First-principles data

BPSi2 (space group I-42d) ([100] axis strained uniaxially by +1.2%) was studied in HSE06, where its theoretical min. direct gap equals 0.966 eV.

ScMoN3 (space group Ama2) was studied in HSE06, where its average volume per atom equals 13 Å³ per atom.

Within rVV10, Ge4Ir3Pt (space group P4/mmm) (remark: doubtful: it includes the strain energy of another functional's geometry) is found to have an enthalpy of formation of 0.1 eV per atom.

Within rVV10, Ti3Te2 (space group I4/mmm) is found to have an enthalpy of formation of -0.5 eV per atom.